First-principles data

CaF₂(111)/SrV₂O₆(001) interface by r2SCAN+rVV10 -> work of separation 0.600 J/m², shortest distance across 2.31 Å, interface dipole -0.320 eV
Co₂MnSi(111)/rhombohedral Al₂O₃(0001) interface by r2SCAN+rVV10 -> shortest distance across 2.17 Å, interface dipole 1.52 eV
(100) rock-salt HgO surface in Fm3̄m, #225 by r2SCAN+rVV10 -> surface energy 0.75 J/m2
CaSO₄(001)/hexagonal GaN(101̄0) interface by r2SCAN+rVV10 -> work of separation 0.566 J/m², shortest distance across 2.03 Å, interface dipole -0.320 eV
ZnF₂(110)/AlP(110) heterojunction by r2SCAN+rVV10 with HSE06 band edges -> valence offset (film less substrate) -3.57 eV, conduction offset (film less substrate) 0.314 eV
hexagonal Co(0001)/Pt(111) interface by r2SCAN+rVV10 -> work of separation 4.54 J/m², shortest distance across 2.44 Å, contact potential -0.628 eV
CaZnF₄(001)/Si(100) heterojunction by r2SCAN+rVV10 with HSE06 band edges -> valence offset (film less substrate) -5.72 eV, conduction offset (film less substrate) 0.990 eV
CaAg(001)/BAs(111)A interface, lattice match 3 by r2SCAN+rVV10 -> shortest distance across 2.38 Å, interface dipole -1.97 eV
GaAs/ZnSe0.75Te0.25 on In0.3125Ga0.6875As(110) by HSE06 + spin-orbit coupling -> hole barrier from the first layer into the second 0.647 eV, calculated first layer's gap 0.852 eV, calculated second layer's gap 1.90 eV
SrMg₂As₂(101̄1)/hexagonal CdS(101̄0) interface by r2SCAN+rVV10 -> work of separation 0.710 J/m², shortest distance across 2.47 Å, interface dipole -1.63 eV
SrTiO₃(100)/AlNbO₄(001) heterojunction by r2SCAN+rVV10 with HSE06 band edges -> valence offset (film less substrate) 0.444 eV, conduction offset (film less substrate) -1.34 eV
Pd₃Te₂(110)/rhombohedral MoS₂(0001) interface by r2SCAN+rVV10 -> shortest distance across 2.44 Å, interface dipole 0.158 eV